{"compound": "GaAlAs2 in the P-4m2 structure with 3.12% substitution of As by Si (6.8×10²⁰ cm⁻³)", "system": "long-range-ordered alloy, regularly spaced neutral dopants, constrained to the pristine r2SCAN cell, no SO coupling", "method": "HSE06 on r2SCAN geometries", "remark": "this method missed its lab check", "theoretical hole-induced band gap change in the pristine host (jellium model, equal carrier density) [eV]": -0.014, "optical band gap widening (undoped host, same hole concentration, jellium background) [eV]": 0.247, "Drude effective mass of the pure host with as many valence-band holes on a homogeneous negative background [m_0]": 0.468, "unscreened intraband plasma energy ħω_p of the undoped host cell charged with an equal number of holes in jellium [eV]": 1.42}
{"compound": "wurtzite AlN co-doped with Zn (8.33% of cation sites) and Ti (8.33% of cation sites)", "system": "biaxially strained (+3%) (0001) film, single Al40Zn4Ti4N48 SQS, coherent polarization reversal through the layered hexagonal phase", "method": "PBEsol", "remark": "the same calculation in r2SCAN+rVV10 missed its lab check; real films switch at far lower fields", "Ec,int from the path's maximum slope, forward direction [MV/cm]": 15.1, "Ec (intrinsic, max. path slope, backward) [MV/cm]": 14.6}
{"compound": "AlN(0001) surface with three F atoms per four surface Al atoms", "system": "Si atom (bonded to 3 C and Cl) of intact adsorbed SiMe3Cl, adsorbed at an areal density of 1.00/nm²", "method": "r2SCAN ΔSCF on r2SCAN+rVV10 geometries", "remark": "its lab check passed, but had no case like this; the slab has an unscreened polarization field; the slab's own field lowers the top's lines by roughly 0.55 eV against the substrate's; at best metastable, as a reacted form is lower; a bond of the surface opens", "EB(Si 2p3/2) (adsorbate-free surface E_vac = 0, calibrated to one experimental line) [eV]": 108.01}
{"compound": "uncovered (110) face of molybdenum", "system": "O atom (bonded to C and Ti) of intact adsorbed Ti(OiPr)4, adsorbed at an areal density of 0.65/nm²", "method": "r2SCAN ΔSCF on r2SCAN+rVV10 geometries", "remark": "not checked against measurements", "initial-state part of the O 1s shift (relative to O bonded to C and Ti in gaseous Ti(OiPr)4, after adding the adsorbate-free surface's work function) [eV]": 1.84}
{"compound": "the reaction Ru(EtCp)2* → Ru(cyclo[C(CH2CH3)CCHCHCH])(EtCp)* + H* on Ru(10-15) precovered with 5.9 O per nm²", "system": "1.69 nm² cell", "method": "optB88-vdW//rev-vdW-DF2", "remark": "the same calculation in rev-vdW-DF2 missed its lab check on clean surfaces' barriers; the layer rearranges into a higher form than its reference, and a lower one may exist; the search may have missed a lower arrangement of the layer; it binds differently on the clean surface", "difference in gas-referenced transition-state energy between the covered and clean surfaces (covered − clean) [eV]": 0.90}
{"compound": "Ge–Ge bond-breaking reaction of NH4⁺/HF2⁻ with GeH(GeH3)2-GeH3, a cluster model for germanium, in water", "system": "extra explicit H2O: 3, etchant: 1 mol/L, preassociated, pathway: direct, no adduct", "method": "ωB97M-V/SMD//B3LYP-D4", "remark": "this method missed its lab check", "ΔG(separated reactants → reactant complex) at 25 °C [kJ mol⁻¹]": 23.4, "free energy at 25 °C of the bond-cleaved intermediate with a new group on the centre, relative to the isolated reactants [kJ mol⁻¹]": 152.0, "Gibbs free energy of the product complex relative to the separated reactants at 25 °C [kJ mol⁻¹]": 40.3}
{"compound": "GaAlAs2 in the P-4m2 structure with 3.12% substitution of As by Se (6.8×10²⁰ cm⁻³)", "system": "long-range-ordered alloy, regularly spaced neutral dopants, constrained to the pristine r2SCAN cell, no SO coupling", "method": "HSE06 on r2SCAN geometries", "remark": "not checked against measurements", "doping-induced energy shift of the bottom level of the split CB edge manifold [eV]": -0.192, "unfolded spectral weight of the lowest component of the split conduction band minimum [%]": 32, "shift of the second-lowest split CBM level upon doping [eV]": -0.035, "Bloch spectral weight of the next-to-lowest level of the split CB edge [%]": 63}
{"compound": "tetragonal (P4mm) PbTiO3(001) sandwiched between short-circuited Ag(001) electrodes", "system": "16 cation planes thick, ending in TiO2 below and PbO above, fcc Ag strained to fit the film, abrupt single-domain model, polarized toward the top interface, at the interface that the polarization points away from", "method": "r2SCAN+rVV10", "remark": "not checked against measurements; the electrode is strained by up to 5.0%", "distance between the film's outermost cation plane and the first electrode plane [angstrom]": 2.58, "rumpling of the electrode's first atomic plane [angstrom]": 0.01, "net Bader charge on the half of the electrode adjacent to the interface [e/nm²]": 2.37, "average net charge on the film's outermost oxygen atoms from Bader analysis [e]": -1.18, "maximum O–cation rumpling at the film's termination (positive for O outward) [angstrom]": 0.34}
{"compound": "ordered Hf0.5Zr0.5O2", "space_group": "Pc", "system": "defect pair of a H interstitial and a W-for-Hf substitution, total magnetization (μB): 1 for q = 0, 2 for q = -1, metastable minimum for q = 0", "method": "HSE06 + one-dimensional multiphonon theory", "remark": "such values missed their lab check badly, and real capture can be far faster", "electron capture cross-section σn at 300 K via direct multiphonon emission, defect charge q = 0 before capture [cm²]": 1.1e-15, "electron capture cross-section σn at 150 K via direct multiphonon emission, defect charge q = 0 before capture [cm²]": 1.1e-15, "electron capture cross-section σn at 450 K via direct multiphonon emission, defect charge q = 0 before capture [cm²]": 1.3e-15, "electron capture coefficient Cn at 300 K by direct multiphonon capture, initial charge state 0 [cm³/s]": 9.8e-09, "local Arrhenius activation energy of the electron-capture cross-section σn at about 300 K, trap charge 0 before capture [eV]": 0.01}
{"compound": "wurtzite AlN co-doped with Ca (8.33% of cation sites) and Zr (8.33% of cation sites)", "system": "(0001) film, biaxial strain ε = -2%, one Al40Ca4Zr4N48 quasirandom cell, lowest-lying unconstrained +P to −P path found, 48 f.u.", "method": "r2SCAN+rVV10", "remark": "not checked against measurements", "ΔEsw (switching barrier) [meV per formula unit]": 79.9}
{"compound": "sinoite (disilicon dinitride oxide)", "system": "vacancy on the N sublattice, charge +3, atom: O with 3 Si at 1.76 to 1.93 Å, 4.6 Å from the defect", "method": "r²SCAN", "remark": "metastable, as the same atoms form a lower defect; a lower, rearranged state exists", "QTAIM atomic charge of O in the ground state [e]": -1.66, "O Bader charge variation ΔQ with respect to the perfect lattice [e]": -0.02}
{"compound": "molybdenum mononitride", "space_group": "Pnma", "system": "vacancy-assisted Cr migration, on the Mo site, paired with a V_Mo, axes b < c < a, rich limits from the pure elements or spontaneous vacancy formation, competing phases ignored", "method": "optB86b-vdW on r2SCAN geometries", "remark": "the same calculation in r2SCAN missed its lab check; the perfect host can distort, which makes this less sure; diffusion in real samples may be far faster", "diffusion activation energy at the equilibrium vacancy concentration under Mo-rich conditions [eV]": 3.54, "diffusion activation energy at the equilibrium vacancy concentration under N-rich conditions [eV]": 2.46}
{"compound": "monoclinic zirconium dioxide", "system": "defect pair of a N-for-O substitution and a Mg-for-Zr substitution, charge 0, spin 1/2, on the O site with 3 Zr at a mean 2.09 Å, about C1 symmetry, nucleus: O with 3 Zr at 2.03 to 2.14 Å, 2.67 Å from the atom with the most spin", "method": "HSE06", "atomic p spin population ρp (PAW sphere) [electrons]": 0.027}
{"compound": "amorphous oxide with a metal composition of In:Ga:Zn = 1:3:2", "system": "Ga atom (bonded to 4 O; 3.70 Å from the defect) at an O vacancy (charge +2; the missing O was bonded to 1 In, 1 Ga and 2 Zn; nearest metals Ga at 1.9 Å, Zn at 2.3 Å, Zn at 2.3 Å, In at 2.8 Å and Zn at 3.4 Å)", "method": "LAK on r2SCAN geometries", "remark": "such values missed their lab check; a learned potential made the glass", "⁷¹Ga quadrupolar coupling constant C_Q [MHz]": 23.5}
{"compound": "zinc-blende indium(III) phosphide", "space_group": "F-43m", "system": "P self-interstitial, charge +1, Cs symmetry, local vibrational mode: the 3rd highest of 7 found about its light atoms, mostly of atoms other than the defect's P", "method": "r²SCAN", "harmonic vibrational wavenumber [cm⁻¹]": 375, "harmonic vibrational frequency (64-site supercell, single k-point) [cm⁻¹]": 374}
{"compound": "polar orthorhombic Hf0.5Zr0.5O2 doped with 3.12% Sr (cation-site basis) with both compensating (1.56%) and uncompensated (3.12%) vacancies on the O sites", "system": "fully relaxed, single Zr16Hf15SrO61 SQS", "method": "r2SCAN+rVV10", "cell volume normalized per cation site [Å^3]": 33.63, "⟨δ_polar⟩ of the anions from fluorite sites [angstrom]": 0.275}
{"compound": "α-cristobalite SiO2(101) with 4.9 single silanols per nm²", "system": "band of the Y-O stretch of OH bonded to Y (one mode per cell) at the reacting site before the step Y-O-H* + HfCl4 → Y-O-HfCl3* + HCl (earlier: YCp3 binds at O-H and loses Cp as CpH, then H2O replaces the grafted group's Cp with OH, releasing CpH (twice)), 1.6 nm² cell", "method": "PBEsol", "remark": "not checked against measurements; one OH had gained or lost an atom beforehand, which the equation doesn't show; less sure, as it couples to atoms that were held; rough, from few k-points", "infrared intensity per cell, sum of the two in-plane polarizations [km/mol]": 91}
{"compound": "amorphous oxide with a metal composition of In:Ga:Zn = 1:3:6", "system": "O atom (bonded to 1 Ga and 3 Zn; 2.59 Å from the defect) at an O vacancy holding one H (charge -1; as H on metal; the missing O was bonded to 1 In, 1 Ga and 2 Zn; nearest metals Zn at 1.9 Å, Zn at 2.0 Å, Ga at 2.0 Å, In at 2.2 Å and Zn at 2.8 Å)", "method": "LAK on r2SCAN geometries", "remark": "such values missed their lab check; a learned potential made the glass; it may ionize in a larger cell; metals trap two of the electrons, and in HSE06 such forms are almost never as stable as charge +1", "C_Q (e²qQ/h) of ¹⁷O [MHz]": -1.68}
{"compound": "dissociation of adsorbed MoCl4 into adsorbed MoCl3 and Cl on the H-covered, Si-terminated Mo3Si(110) surface (14.8 H nm⁻²)", "system": "surface cell area 1.35 nm²", "method": "optB88-vdW//rev-vdW-DF2", "remark": "the same calculation in rev-vdW-DF2 missed its lab check on clean surfaces' barriers; the saddle has no imaginary mode on a rigid slab; the layer rearranges into a higher form than its reference, and a lower one may exist", "ETS relative to the gas-phase reactant [eV]": -2.36, "difference in gas-referenced transition-state energy between the covered and clean surfaces (covered − clean) [eV]": 0.68}
{"compound": "the reaction Al(CH3)3* → Al(CH3)2* + CH3* on Al/Ir-terminated IrAl(110) precovered with 7.8 Cl per nm²", "system": "1.02 nm² cell", "method": "RPBE//rev-vdW-DF2", "remark": "the layer rearranges into a higher form than its reference, and a lower one may exist; it may split as it lands; only an estimate, as no saddle converged; the reactant is unbound in this method, so this means little", "activation barrier relative to the adsorbed reactant [eV]": 0.24}
{"compound": "gas-phase dissociation Si(NMe2)3(NEtMe)⁺ → Si(NMe2)2(NEtMe) + NMe2⁺ (rearranged)", "method": "ωB97M-V//ωB97X-D3(BJ)", "remark": "not checked against measurements", "dissociation energy at 0 K [eV]": 2.84}
{"compound": "amorphous oxide with a metal composition of In:Ga:Zn = 1:4:1", "system": "In atom (bonded to 5 O; 3.10 Å from the defect) at interstitial H (charge -1; as a hydroxyl; nearest metals Ga at 2.4 Å, Ga at 2.5 Å, Ga at 2.6 Å, Ga at 3.0 Å and In at 3.1 Å)", "method": "HSE06 on r2SCAN geometries", "remark": "such values missed their lab check, which had only other elements; a learned potential made the glass; metals trap two of the electrons, and in HSE06 such forms are almost never as stable as charge +1; the sign means little, as η is near 1", "quadrupole coupling constant C_Q of ¹¹⁵In [MHz]": -142}
{"compound": "diamond-cubic germanium", "system": "Cr interstitial, at the measured lattice, charge +1, spin 5/2, about Td symmetry, nucleus: Ge with 4 Ge at 2.45 to 2.51 Å and 1 Cr at 2.86 Å, 2.86 Å from the atom with the most spin, mean of 6 alike", "method": "PBEsol on HSE06 geometries", "integrated spin magnetization in the atom's Voronoi volume [electrons]": 0.056}
{"compound": "trinickel silicide", "space_group": "Pm-3m", "system": "bound Br–vacancy pair, with the vacancy on the Ni site,", "method": "r²SCAN", "remark": "not checked against measurements; the small cell strains the interstitial, raising its energy", "log₁₀(N_vac/N_host) for a trapped Br fraction of 0.5 at T = 100 °C": -61.2, "log₁₀(N_vac/N_host) for a trapped Br fraction of 0.5 at T = 400 °C": -33.9, "log₁₀(N_vac/N_host) for a trapped Br fraction of 0.5 at T = 800 °C": -21.2}
{"compound": "amorphous GaZnO_x (Ga/Zn = 1/1)", "system": "O atom (bonded to 1 Ga and 3 Zn; 3.98 Å from the defect) at an O vacancy holding two H (charge 0; as two H on metals; the missing O was bonded to 2 Ga and 1 Zn; nearest metals Ga at 1.7 Å, Ga at 2.9 Å, Ga at 3.1 Å, Zn at 3.6 Å and Ga at 3.7 Å)", "method": "LAK on r2SCAN geometries", "remark": "such values missed their lab check; a learned potential made the glass; includes a lasting rearrangement of the glass", "C_Q (e²qQ/h) of ¹⁷O [MHz]": 2.71}
{"compound": "sublimation Fe2(iPr-amd)4(s) → Fe2(iPr-amd)4(g)", "system": "C2/c molecular crystal with 2 formula units in the primitive unit cell", "method": "r2SCAN+rVV10//rev-vdW-DF2", "remark": "the same calculation in rev-vdW-DF2 missed its lab check on differences between like compounds", "static-lattice sublimation energy [kJ mol⁻¹]": 178.4, "sublimation enthalpy at 298 K, estimated as the static lattice energy magnitude minus 2RT [kJ mol⁻¹]": 173.4}
{"compound": "zinc-blende SiGe", "space_group": "F-43m", "system": "Ta on Si's site, an ordered alloy, charge 0, spin 1/2, about D2d symmetry", "method": "DD-PBE0 on HSE06 geometries", "total spin population on the Ge atoms [electrons]": 0.15, "total spin population on the Si atoms [electrons]": 0.12, "total spin population on the Ta atoms [electrons]": 0.73}
{"compound": "clean CoSi2(111) with the surface stacking sequence Si/Co/Si", "system": "surface Co atom (bonded to 7 Si, and to Si of the adsorbate; 0.6 Å below the adsorbate-free surface's top heavy atom) beside reacted SiI4 (split into I2Si (on Co and Si) and 2 × I (on Co and Si)), adsorbed at an areal density of 0.91/nm²", "method": "PBEsol ΔSCF on r2SCAN+rVV10 geometries", "remark": "its lab check passed, but had no case like this; its calibration, in a metal, may not carry over; other products may be lower", "Co 2p3/2 binding energy (referenced to the Fermi level, calibrated to one measured line) [eV]": 778.69}
{"compound": "the reaction Ni(acac)2* → Ni(acac)* + acac* on Al/Ni-terminated NiAl(110) precovered with 11.0 H per nm²", "system": "1.64 nm² cell, acac: acetylacetonate", "method": "optB88-vdW//rev-vdW-DF2", "remark": "the same calculation in rev-vdW-DF2 missed its lab check on clean surfaces' barriers; the saddle has no imaginary mode on a rigid slab; DFT didn't follow the whole path; the saddle is mainly another motion than the bond's breaking", "activation barrier relative to the adsorbed reactant [eV]": 0.36, "ETS relative to the gas-phase reactant [eV]": -1.67}
{"compound": "amorphous InZnO_x (In/Zn = 1/5)", "system": "O atom (bonded to 1 In and 3 Zn; to 2 In and 3 Zn without the defect; 2.66 Å from the defect) at an O vacancy holding one H (charge +1; as H on metal; the missing O was bonded to 4 Zn; nearest metals Zn at 1.9 Å, Zn at 1.9 Å, Zn at 2.1 Å, Zn at 2.6 Å and Zn at 3.2 Å)", "method": "r²SCAN", "remark": "such values missed their lab check; a learned potential made the glass", "C_Q (e²qQ/h) of ¹⁷O [MHz]": 1.31, "quadrupolar asymmetry parameter ηQ": 0.84}
{"compound": "copper dialuminide", "space_group": "I4/mcm", "system": "freestanding 3.11 nm thick membrane with (110) surface orientation, made, [001] transport at 300 K, 29-atomic-layer slab with two Al-terminated surfaces, each cleaved 1.35 Å above the underlying Al layer, top side carrying an ordered O adlayer of 4.9 × 10¹⁴ atoms/cm²", "method": "r²SCAN", "remark": "not checked against measurements", "conductance per unit width in the ballistic limit (Fermi energy shifted by -0.2 eV) [G₀/nm]": 26.2, "conductance per unit width in the ballistic limit (Fermi energy shifted by -0.1 eV) [G₀/nm]": 27.2, "conductance per unit width in the ballistic limit (Fermi energy shifted by +0.1 eV) [G₀/nm]": 25.7, "conductance per unit width in the ballistic limit (Fermi energy shifted by +0.2 eV) [G₀/nm]": 27.0}
{"compound": "a shorted capacitor of polar (Pca21) Hf0.5Zr0.5O2 (001) between O-ended IrO2(100) electrodes", "system": "8 cation planes thick, ordered alloy, rutile IrO2 strained to fit the film, abrupt single-domain model, polarization counted from cubic fluorite, with 1/2 O added and 1/2 H added for each outermost cation at its top interface, polarized toward the top interface, at the interface that the polarization points away from", "method": "r2SCAN+rVV10", "remark": "not checked against measurements; the film reconstructed here", "number of contacts from film Hf to electrode Ir, normalized by interface area [per nm²]": 6.3, "shortest contact distance between film Hf and electrode Ir atoms [angstrom]": 3.09, "mean contact distance d(Hf_film–Ir_electrode) [angstrom]": 3.28}